Simulation summary

Formula	Space group	Functional	net spin moment [μB per atom]
MgCd	Pmma	r²SCAN	0.0
CsSrBi	P4/nmm	r²SCAN	0.0
CaLa2Se4	I-42d	HSEsol	0.0
LiSe	C2/m	r2SCAN+D4	0.0